Computed values

[HISS] V_O near the m-HfO2(001)/a-SiO2 interface, 2.2 Å into the amorphous SiO2 from interface 1, total charge 0, reaction: among the atoms of Si-Si + NH3, a step that breaks Si-Si and N-H and forms Hf-O, Hf-N, Hf-O, Si-O and Si-H (remark: one path at one site in one model; a more direct path may be much lower; not checked against measurements): transition-state energy relative to the isolated neutral site and gas-phase NH3 = 0.67 eV